Computed values

Compound; Case; Method; Remark; Result
Si-substituted R3m InGaZnO4 (Ga-site fraction 4%, dopant density 4.9×10²⁰ cm⁻³); periodically doped crystal, Ga and Zn segregated by layer, neutral dopants, cell held at the pristine r2SCAN size and shape, no spin-orbit interaction; LAK on r²SCAN geometries; not checked against measurements; electron–dopant coupling strength (RMS matrix element × cell volume, Δk = 0.50 Å⁻¹, 0.80 eV from the CB edge) 28 eV Å³
S-doped InAlP2 (P4̅m2), 6.25% S_P, 1.4×10²¹ cm⁻³; chemically ordered alloy, periodic neutral impurities, r2SCAN lattice of the undoped host, spin-orbit coupling neglected; DFT (r2SCAN); not checked against measurements; electron–dopant coupling strength (RMS matrix element × cell volume, Δk = 1.11 Å⁻¹, 0.14 eV from the CB edge) 57 eV Å³
Hf-substituted R3m InGaZnO4 (In-site fraction 4%, dopant density 4.9×10²⁰ cm⁻³); layered crystal, Ga and Zn never sharing a layer, neutral dopant supercell, cell not relaxed after doping (undoped r2SCAN lattice), 3m site, no spin-orbit; DFT (r2SCAN); "not checked against measurements; another form is close in energy, and other methods may prefer it"; electron–dopant coupling strength (RMS matrix element × cell volume, Δk = 0.50 Å⁻¹, 0.80 eV from the CB edge) 17 eV Å³
heavily selenium-doped AlAs (F-43m, 1.4×10²¹ dopant atoms/cm³ on 6.25% of the arsenic sites); periodic dopants in charge state q = 0, undoped lattice parameters from r2SCAN, w/o SOC; DFT (r2SCAN); not checked against measurements; electron–dopant coupling strength (RMS matrix element × cell volume, Δk = 1.11 Å⁻¹, 0.00 eV from the CB edge) 49 eV Å³
MgZnO2 (Pmc21) with 12.5% of the Zn sites occupied by In (2.6×10²¹ cm⁻³); chemically ordered alloy, periodic neutral impurities, r2SCAN lattice of the undoped host, spin-orbit coupling neglected; DFT (r2SCAN); not checked against measurements; electron–dopant coupling strength (RMS matrix element × cell volume, Δk = 0.96 Å⁻¹, 1.88 eV from the CB edge) 120 eV Å³